Computed values

## free-standing rock-salt (Fm-3m) GaN(110) slab with 10 cation layers, no adsorbates
r2SCAN+rVV10 results
remark: not checked against measurements; it may have no barrier to the lower form; only metastable
tensile (+) or compressive (−) surface stress along the cell's 2.98 Å axis: -5.33 N/m
surface stress ⊥ 2.98 Å cell edge (+ tensile, − compressive): 7.59 N/m
absolute shear surface stress along the 2.98 Å lattice vector: 0.02 N/m